Computed values

| crystal | symmetry | theory | result |
|---|---|---|---|
| Ca2BiCl | R-3m | r2SCAN | average volume per atom 31.0 Å³/atom |
| AlGaZr | Pmma, orthorhombic | HSE06 | wavenumber of the lowest-lying optical phonon at the Brillouin zone centre (negative if imaginary) 69.51 cm-1 |